First-principles data

compound  case  functional  remark  result
gaseous [NbCl5]2  -  PBE0-D3(BJ)  -  molecular dipole moment 0.00 D; highest occupied molecular orbital eigenvalue, ε_HOMO -9.04 eV; theoretical ε_LUMO − ε_HOMO 4.43 eV; zero-point energy (ZPE) 38.1 kJ mol⁻¹; S⦵(298 K) 605 J/(mol K); ω of the strongest IR band (harmonic) 427 cm⁻¹
gaseous SbH  name: antimony monohydride  ωB97M-V without VV10//ωB97X-D3(BJ)  -  electric dipole moment 0.21 D
an isolated pair of neutral Ti and V atoms  lowest electronic state found, positive if the V end is positive  scalar-relativistic r2SCAN  -  electric dipole moment at an internuclear distance of 0.5 Å 0.59 D; electric dipole moment at an internuclear distance of 0.6 Å -1.55 D; electric dipole moment at an internuclear distance of 0.7 Å -2.01 D; electric dipole moment at an internuclear distance of 0.8 Å -0.30 D; electric dipole moment at an internuclear distance of 0.9 Å 0.29 D; electric dipole moment at an internuclear distance of 1 Å 0.27 D
gaseous Ag(hfac)(PH3)  hfac: hexafluoroacetylacetonato  PBE0-D3(BJ)  -  molecular dipole moment 7.60 D; highest occupied molecular orbital eigenvalue, ε_HOMO -7.10 eV; theoretical ε_LUMO − ε_HOMO 5.18 eV; zero-point energy (ZPE) 245.3 kJ mol⁻¹; S⦵(298 K) 574 J/(mol K); ω of the strongest IR band (harmonic) 1186 cm⁻¹
gaseous PMe3  name: trimethylphosphine  ωB97M-V without VV10//ωB97X-D3(BJ)  -  electric dipole moment 1.19 D
gaseous MgCp(iBu)  -  PBE0-D3(BJ)  -  molecular dipole moment 0.30 D; highest occupied molecular orbital eigenvalue, ε_HOMO -6.39 eV; theoretical ε_LUMO − ε_HOMO 6.04 eV; zero-point energy (ZPE) 535.2 kJ mol⁻¹; S⦵(298 K) 441 J/(mol K); ω of the strongest IR band (harmonic) 801 cm⁻¹
gaseous Si(OMe)3(StBu)  name: (tert-butanethiolato)trimethoxysilane  ωB97M-V without VV10//ωB97X-D3(BJ)  -  electric dipole moment 0.78 D
gaseous Ga(OAc)  name: (acetato)gallium  ωB97M-V without VV10//ωB97X-D3(BJ)  -  electric dipole moment 0.50 D
gaseous Mo(CO)3(PH3)  name: tricarbonyl(phosphine)molybdenum  ωB97M-V without VV10//ωB97X-D3(BJ)  -  electric dipole moment 6.10 D
gaseous SeH(iBu)  -  PBE0-D3(BJ)  -  molecular dipole moment 1.55 D; highest occupied molecular orbital eigenvalue, ε_HOMO -6.44 eV; theoretical ε_LUMO − ε_HOMO 6.08 eV; zero-point energy (ZPE) 341.2 kJ mol⁻¹; S⦵(298 K) 361 J/(mol K); ω of the strongest IR band (harmonic) 3112 cm⁻¹
gaseous SiHClBr2  name: dibromochlorosilane  ωB97M-V without VV10//ωB97X-D3(BJ)  -  electric dipole moment 0.70 D; mean static electronic polarizability ⟨α⟩ 12.0 Å³
gaseous HfH(vinyl)3  name: hydridotrivinylhafnium  ωB97M-V without VV10//ωB97X-D3(BJ)  -  electric dipole moment 0.02 D
gaseous SbEtCl2  name: dichloro(ethyl)antimony  ωB97M-V without VV10//ωB97X-D3(BJ)  -  electric dipole moment 3.07 D
gaseous Mo(MeCp)(CO)  name: carbonyl(methylcyclopentadienyl)molybdenum  ωB97M-V without VV10//ωB97X-D3(BJ)  a ground state's spin is unsure  electric dipole moment 3.54 D
gaseous ZnMeI  name: iodo(methyl)zinc  ωB97M-V without VV10//ωB97X-D3(BJ)  -  electric dipole moment 2.08 D
nitrogen–calcium neutral-atom pair in isolation  lowest state found, positive when the dipole vector (− to +) points toward Ca  scalar-relativistic r2SCAN  -  electric dipole moment at an internuclear distance of 0.9 Å 1.60 D; electric dipole moment at an internuclear distance of 1 Å 1.30 D; electric dipole moment at an internuclear distance of 1.1 Å 2.25 D; electric dipole moment at an internuclear distance of 1.2 Å 3.18 D; electric dipole moment at an internuclear distance of 1.3 Å 4.09 D; electric dipole moment at an internuclear distance of 1.4 Å 5.08 D
hydrogen–selenium neutral-atom pair in isolation  lowest state found, positive when the dipole vector (− to +) points toward Se  scalar-relativistic r2SCAN  -  electric dipole moment at an internuclear distance of 1.2 Å -0.63 D
zinc–silver neutral-atom pair in isolation  lowest state found, positive when the dipole vector (− to +) points toward Ag  scalar-relativistic r2SCAN  -  electric dipole moment at an internuclear distance of 0.3 Å -0.16 D; electric dipole moment at an internuclear distance of 0.35 Å -0.17 D; electric dipole moment at an internuclear distance of 0.4 Å 0.39 D; electric dipole moment at an internuclear distance of 0.45 Å 2.57 D; electric dipole moment at an internuclear distance of 0.5 Å -0.91 D; electric dipole moment at an internuclear distance of 0.6 Å -1.30 D
gaseous Zn(dmae)  name: (2-dimethylaminoethoxo)zinc  ωB97M-V without VV10//ωB97X-D3(BJ)  -  electric dipole moment 4.71 D
gaseous IrCp(CO)(PF3)  name: carbonyl(cyclopentadienyl)(trifluorophosphine)iridium  ωB97M-V without VV10//ωB97X-D3(BJ)  -  electric dipole moment 3.69 D
gaseous Ti(NMe2)(OH)  name: (dimethylamido)(hydroxo)titanium  ωB97M-V without VV10//ωB97X-D3(BJ)  -  electric dipole moment 0.99 D
gaseous GeH3Et  -  PBE0-D3(BJ)  -  molecular dipole moment 0.87 D; highest occupied molecular orbital eigenvalue, ε_HOMO -8.27 eV; theoretical ε_LUMO − ε_HOMO 8.06 eV; zero-point energy (ZPE) 232.0 kJ mol⁻¹; S⦵(298 K) 311 J/(mol K); ω of the strongest IR band (harmonic) 2132 cm⁻¹
gaseous CuCl(py)  py: pyridine  PBE0-D3(BJ)  -  molecular dipole moment 10.24 D; highest occupied molecular orbital eigenvalue, ε_HOMO -6.51 eV; theoretical ε_LUMO − ε_HOMO 4.24 eV; zero-point energy (ZPE) 243.1 kJ mol⁻¹; S⦵(298 K) 368 J/(mol K); ω of the strongest IR band (harmonic) 716 cm⁻¹
hydrogen–bismuth neutral-atom pair in isolation  lowest state found, positive when the dipole vector (− to +) points toward Bi  scalar-relativistic r2SCAN  -  electric dipole moment at an internuclear distance of 0.3 Å -0.29 D; electric dipole moment at an internuclear distance of 0.35 Å -0.30 D; electric dipole moment at an internuclear distance of 0.4 Å -0.29 D; electric dipole moment at an internuclear distance of 0.45 Å -0.30 D; electric dipole moment at an internuclear distance of 0.5 Å -0.35 D; electric dipole moment at an internuclear distance of 0.6 Å -0.58 D
gaseous CuI2  name: copper diiodide  ωB97M-V without VV10//ωB97X-D3(BJ)  -  electric dipole moment 0.00 D
gaseous WCl5(C2H4)  -  PBE0-D3(BJ)  -  molecular dipole moment 3.42 D; highest occupied molecular orbital eigenvalue, ε_HOMO -6.98 eV; theoretical ε_LUMO − ε_HOMO 2.58 eV; zero-point energy (ZPE) 160.7 kJ mol⁻¹; S⦵(298 K) 467 J/(mol K); ω of the strongest IR band (harmonic) 376 cm⁻¹
gaseous SiH3(CH2SiMe3)  name: (trimethylsilylmethyl)silane  ωB97M-V without VV10//ωB97X-D3(BJ)  -  electric dipole moment 1.01 D
gaseous InAsC12H28, the monomer of In2(C8H18As)2(Et)4 (C8H18As has SMILES CC(C)(C)[As-]C(C)(C)C)  from the crystal with space group P2/c, 2 formula units per primitive cell  rev-vdW-DF2  -  electric dipole moment 0.92 D
technetium–rhodium neutral-atom pair in isolation  lowest state found, positive when the dipole vector (− to +) points toward Rh  scalar-relativistic r2SCAN  -  electric dipole moment at an internuclear distance of 0.3 Å -0.07 D; electric dipole moment at an internuclear distance of 0.35 Å 0.60 D; electric dipole moment at an internuclear distance of 0.4 Å -0.51 D; electric dipole moment at an internuclear distance of 0.45 Å -0.97 D; electric dipole moment at an internuclear distance of 0.5 Å -1.51 D; electric dipole moment at an internuclear distance of 0.6 Å 0.50 D
gaseous Sc(SH)  name: (sulfanyl)scandium  ωB97M-V without VV10//ωB97X-D3(BJ)  a ground state's spin is unsure; spin-contaminated  electric dipole moment 3.30 D
gaseous Pt(MeCp)(CH3)2I  -  ωB97X-D3(BJ)  -  electric dipole moment 5.50 D
gaseous Ge(NMe2)  name: (dimethylamido)germanium  ωB97M-V without VV10//ωB97X-D3(BJ)  -  electric dipole moment 1.52 D